Calculated properties

A Rh interstitial defect in Ta2AlC (space group P6_3/mmc, no. 194) was studied in RPBE on r²SCAN geometries (remark: not checked against measurements), where its solution energy (against bulk Rh) equals 0.28 eV.
Within LC-ωPBE-D3(BJ)/SMD//B3LYP-D4 with no outer waters, the aqueous conversion of [Sc(H3SiO4)(OH)(H2O)4]⁺ (octahedral, singlet, ligand bound by 1 O, protonated at O ×3) to [Sc(H3SiO4)(OH)(H2O)5]⁺ (pentagonal bipyramidal, singlet, ligand bound by 1 O, protonated at O ×3) (balanced by liquid water; ligand, in any protonation state: silicate) (remark: not checked against measurements; a structure keeps a stray imaginary mode) is found to have a standard Gibbs energy change at 25 °C of 23.7 kJ/mol.
Within r²SCAN+rVV10//rev-vdW-DF2, Ir(acac)3* -> Ir(CH3C(O)CC(CH3)O)(acac)2* + H* on Ir(211), O precoverage 5.5 per nm² (1.82 nm² cell, acac: acetylacetonate) (remark: the same calculation in rev-vdW-DF2 missed its lab check on clean surfaces' barriers; the layer rearranges into a higher form than its reference, and a lower one may exist; the search may have missed a lower arrangement of the layer) is found to have an activation barrier from the adsorbed reactant of 1.23 eV and an energy of the transition state less that on the clean surface, both relative to the gas of 1.96 eV.
Within r²SCAN ΔSCF on HSE06 geometries, an In atom (bonded to 2 O at 2.09 to 2.25 Å and 2 P at 2.52 to 2.60 Å; 0.0 Å from the defect's centre; 0.6 Å into the InP from the interface) at an In dangling bond (backed by two P and one O) (charge +1; 0.6 Å into the InP from the interface) in a stack of Al2O3/In-terminated InP(001) (remark: atoms' shifts narrowly missed their lab check; one small model of the interface; the defect has rebonded away from its first site) is found to have a core-level In 3d binding-energy shift (relative to the mean line inside the InP without the defect) of 0.64 eV.
Be migration by the vacancy mechanism in Ru (space group P63/mmc) (on Ru's site, paired with a vacancy of Ru) was studied in RPBE on r²SCAN geometries (remark: the same calculation in r2SCAN missed its lab check on differences between solutes), where its activation energy of diffusion with equilibrium vacancies equals 3.97 eV and its activation energy of diffusion at a fixed vacancy concentration equals 1.32 eV.
Within PBEsol on r²SCAN+rVV10 geometries, an isolated slab with 6 metal-atom layers built from bulk P42/nmc ZrO2 in the (101) orientation (indexed on a 3.6 × 3.6 × 5.2 Å cell, with 2 H2O taken up on each face, doped with 1 Ti for Zr per 45 Å² cell, dopants in the middle layers) (remark: not checked against measurements) is found to have a solution energy (taking up rutile TiO2 and giving off monoclinic ZrO2) of 0.278 eV per Ti.
Within r²SCAN+rVV10, TaCl5 adsorbed on bare Ti(0001) (coverage 0.84 per nm², intact) (remark: the slab's magnetism is unchecked; the slab's magnetism is probably much exaggerated; at best metastable, as a reacted form is lower in r2SCAN+rVV10) is found to have a shortest bond from adsorbate Ta to surface Ti of 2.58 Å, a shortest bond from adsorbate Cl to surface Ti of 2.48 Å and a largest change in Ta-Cl bond length on adsorption of 0.329 Å.
Within G₀W₀@r²SCAN + r²SCAN+rVV10 relaxation energies, interstitial Si in MgZnSe2 (space group P-4m2) (an ordered alloy) (remark: a lower state may be missing; the guest may have taken a host atom's site; an unsure finite-size correction; the host's gap may be too narrow; not converged with the cell's size; not checked against measurements) is found to have a transition level above valence band (+4/+2) of 0.98 eV.